Crystal	Space group	Case	Theory	Remark	Result
dissociative ionization of gaseous CoH$_{2}$Cl into CoHCl + H⁺ + 2 e⁻ by electron impact	-	-	r2SCAN-D4//ωB97X-D3(BJ)	not checked against measurements; a ground state's spin is unsure; a species has a lower, rearranged form	0 K thermochemical limit for the reaction 14.76 eV
a-HfO$_{2}$ with a surface OH coverage of 6.7 per nm²	-	reaction O-H* + HfCp(NMe2)3 → O-Hf(C5H5)(NMe2)2* + HNMe2 (HfCp(NMe2)3 = (cyclopentadienyl)tris(dimethylamido)hafnium) at a full inhibitor layer of butylphosphonic acid (bound by BuPO3H2 + OH* → PC4H10O3* + H2O; 3.3 per nm²), less one molecule per cell,, in-plane cell area 1.19 nm², pressure of the gas 10 Pa	transition-state theory on r2SCAN+rVV10	not checked against measurements; from a constrained structure, not a true saddle; one patch of a glass that a learned potential made; with estimated vibrations	Arrhenius activation energy E$_{a}$ with the adsorbed state as initial state, T = 250 °C 0.07 eV; base-10 logarithm of the Arrhenius A factor for reaction from the adsorbed precursor state in s⁻¹ at 250 °C 8.1; decadic logarithm of the rate coefficient in s⁻¹ for reaction out of the adsorbed state at 250 °C 7.5; log10 of the reactive sticking probability at 250 °C -1.5
B at the Σ11 (113)[1-10] symmetric tilt grain boundary in fcc Ir	-	one solute atom per 0.86 nm²	RPBE	the same calculation in r2SCAN missed its lab check	lowest segregation energy, referenced to an interstitial site in bulk Ir (negative values favour segregation) -1.04 eV
zinc-blende InP	F-43m	Sb on In's site, with the pure elements as reservoirs	rev-vdW-DF2 with HSE06 band edges	not checked against measurements	defect formation energy with E$_{F}$ halfway between the VBM and CBM 1.75 eV; ground-state defect charge for E$_{F}$ − E$_{V}$ = E$_{g}$/2 1 e
the reaction CHCHCHCHCHO* + O* → CCHCHCHCHO* + OH* on Ni(111)	-	-	optB88-vdW//rev-vdW-DF2	the same calculation in rev-vdW-DF2 missed its lab check	reaction barrier referenced to the separately adsorbed reactants 1.36 eV
F-segregated Mo(001)/TiN(001) coincidence interface	-	one solute atom per 0.79 nm², with TiN strained -0.7% and -0.7% to fit a 8:9 surface-cell match at 45° rotation	GGA-PBEsol	not checked against measurements; an idealized interface, with no sites tried inside the TiN	energy change on moving the solute from a substitutional site in bulk Mo to the most stable segregation site -3.68 eV
alpha-Al2O3	R-3c	C on O's site next to N on O's site, charge +1, spin 1, about C1 symmetry, nucleus: Al with 5 O at 1.86 to 1.98 Å and 1 N at 1.96 Å, 2.76 Å from the atom with the most spin	r2SCAN on HSE06 geometries	the ground state is unsure; the isotropic part lacks core polarization	isotropic ²⁷Al HFCC 38.2 MHz; ²⁷Al anisotropic hyperfine constant b (A∥ = a + 2b) 2.88 MHz
C49 TiSi2	Cmcm	-	TASK	not checked against measurements	Sharvin conductance per unit area through the (001) plane 0.380 ×10¹⁵ S/m²; Sharvin conductance per unit area through the (100) plane 0.359 ×10¹⁵ S/m²; Sharvin conductance per unit area through the (010) plane 0.209 ×10¹⁵ S/m²; Sharvin conductance per unit area through the (110) plane 0.353 ×10¹⁵ S/m²; Sharvin conductance per unit area through the (101) plane 0.379 ×10¹⁵ S/m²; Sharvin conductance per unit area through the (011) plane 0.373 ×10¹⁵ S/m²